First-principles data

formula & symmetry & theory & remark & result \\
\hline
K$_2$Sr$_3$Ti$_4$O$_{11}$F$_2$ & I4/mmm, tetragonal & the RPA on formation and cohesion (on r2SCAN's orbitals) & from hcp Ti & formation energy in the random phase approximation -3.28 eV/atom \\
VMoO$_2$ & Pc, monoclinic & r2SCAN+U & - & G 66 GPa; tensile modulus 174 GPa \\